WMoSi4 [Cmmm], (100) surface, 11.2 Å film by GGA-PBEsol (remark: doubtful: it includes the strain energy of another functional's geometry) → E_surf 2.56 J/m^2
ZnSiN₂ [R3m, rhombohedral], substitutional Ga impurity at the Zn site, (0001) biaxial strain ε∥ = -1% (ordered-cell indexing), 1 of 7 sublattice sites by GGA-PBE → lattice parameter along the a axis 3.055 Å, lattice parameter c 15.72 Å, average bond length at the dopant site (4 nearest neighbors) 1.937 Å, volumetric strain based on volume per atom -0.304 %
SnHfSr₂O₆ [I4/m, tetragonal] by GGA-PBEsol → lattice parameter along the a axis 5.698 Å, lattice parameter c 8.221 Å, crystallographic density Dx 7.073 g cm⁻³, average nearest-neighbour interatomic distance 2.164 Å, closest atom–atom distance 2.052 Å
AlGaAsP [Pmc2₁, orthorhombic] by MACE-MPA-0 (machine-learned potential) → E_form -0.47 eV atom⁻¹
RuSc [R3̄m, rhombohedral], biaxially strained by +2% in the (111) plane by DFT-LDA → N(E) within ~0.4 eV of EF 0.830 states/eV per atom
HgZnSSe(112̄0) surface [R3m, rhombohedral], 8.1 Å thin film by Stillinger-Weber (force field) → E_surf 0.79 J/m^2
PbBaGe₂ [C2/m, monoclinic] by PET-OMAD-S (machine-learned potential) → Debye temperature from elastic wave velocities 160.2 K
ReRh, (110) film, about 10 Å thick ({100} on the underlying cubic axes), with Pt for the outermost Rh by PW91 → N(E) within ~0.2 eV of EF 1.195 states/eV per atom
AlCuCo(110) surface [F4̄3m, cubic], 3.9 Å thin film by GGA-PBEsol → N(E) within ~0.2 eV of EF 0.950 states/eV per atom, spin polarisation near the Fermi level -51.81 %, largest local spin magnetic moment μ_spin 0.712 μB
antifluorite Li₂Se(110) surface, 17.0 Å thin film by RPBE → electron affinity χ 1.51 eV
MoP [P-6m2], (11-20) surface, 9.6 Å film by GGA-PBE → work function φ 4.67 eV
GeSi₃ [R3m, rhombohedral], (0001) biaxial strain ε = +4.5% (a {111} plane of the underlying cubic structure) by GGA-PBEsol → calculated occupied-unoccupied gap 0.131 eV
HfTi2GeO8 [Cmm2], neutral O vacancy (site 1 of 4), 24-atom cell by TPSS → calculated largest Eg near the Fermi energy 0.883 eV, calculated occupied-unoccupied gap 0.883 eV
LaScTa2O8 [C2] by DFT-LDA → E_form -3.49 eV atom⁻¹
TaKO₃ [Pm3̄m, cubic], neutral vacancy on the K sublattice, pure-element reservoirs, 40-atom supercell by GGA-PBEsol → defect formation energy 4.45 eV
CuPt-ordered GaInAs₂ [R3m, rhombohedral], neutral Ga-on-As antisite defect (next to 1 Ga and 3 In), 28-atom simulation cell by GGA-PBE (remark: doubtful) → M_tot per cell 0.248 μB, largest local spin magnetic moment μ_spin 0.021 μB
Pb₂SSe(112̄0) surface [R3̄m, rhombohedral], 8.6 Å thin film by GGA-PBE → average nearest-neighbour interatomic distance 2.790 Å, film thickness measured between the outermost atomic centers 6.491 Å, closest atom–atom distance 2.750 Å
ReNbSi [P31m, trigonal], neutral vacancy on the Si sublattice (6-fold site), 27-atom simulation cell by optB88-vdW → N(E) within ~0.4 eV of EF 0.411 states/eV per atom
Al₄MoTi [Amm2, orthorhombic], neutral vacancy on the Ti sublattice, (010) biaxial strain ε = -1% (indexed on the ordered crystal's axes), 36 atoms per cell by GGA-PBEsol → mean outward relaxation of the nearest neighbours around the defect -0.032 Å, maximum atomic displacement in the host lattice 0.196 Å
BiAs3Sb4Se6Te6 [Pm] by PBEsol+D3(BJ) (remark: doubtful: it includes the strain energy of another functional's geometry) → energy relative to the composition-weighted average of Bi₂Sb₂Se₃Te₃ and As₂Sb₂Se₃Te₃ in their Cm forms 13.32 meV atom⁻¹
Cd₂SSe(100) surface [Pmn2₁, orthorhombic], 4.2 Å thin film by DFT-LDA → VBM depth below vacuum 6.15 eV
Li₃NaS₂ [Fd3̄m, cubic], substitutional Sr impurity at the Na site, 1 in every 4 substituted by r²SCAN → lattice parameter along the a axis 11.98 Å, average bond length at the dopant site (12 nearest neighbors) 3.139 Å, volumetric strain based on volume per atom 6.642 %
GaAlIn₂O₆ [P6̄m2, hexagonal], neutral vacancy on the In sublattice, 30-atom simulation cell by GGA-PBEsol → mean outward relaxation of the nearest neighbours around the defect 0.245 Å, maximum atomic displacement in the host lattice 0.265 Å
ReWS2Se2 [P-6m2] by PBE+D3(BJ) → N(E) within ~0.4 eV of EF 0.374 states/eV per atom